DFT results

Crystal, Symmetry, Functional, Result, experiment
Na2ZnSnSe4, I-42m, PBEsol, density 4.836 g/cm³; mean distance to the nearest neighbour 2.681 Å; lattice constant a 7.590 Å; lattice constant c 6.509 Å; mean distance from the Na site to its 10 nearest neighbours 3.233 Å, -
Pt2Si, Fm-3m, PBEsol, density 15.23 g/cm³; mean distance to the nearest neighbour 2.456 Å; lattice constant a 5.671 Å; mean distance from the Pt site to its 4 nearest neighbours 2.456 Å, "Pt2Si (α, ZrH2 type, I4/mmm): density = 15.196 g/cm³ (at 34 at.% Si, X-ray density)"
ordered SrSn0.5Ge0.5P2, "I-4, #82", r2SCAN, density 3.911 g/cm³; mean distance to the nearest neighbour 2.528 Å; lattice constant a 7.079 Å; lattice constant c 8.311 Å; mean distance from the Sr site to its 4 nearest neighbours 3.070 Å, -
beta-In2Se3, -, r²SCAN+D3(BJ), density 6.087 g/cm³; mean distance to the nearest neighbour 2.704 Å; lattice constant a 3.960 Å; lattice constant c 28.12 Å; mean distance from the Se site to its first shell of neighbours 2.795 Å, "a = 4.025, c = 28.762 Å (α (rhombohedral, R)); In2Se3 (phase not stated): density = 5.67 g/cm³ (300 K)"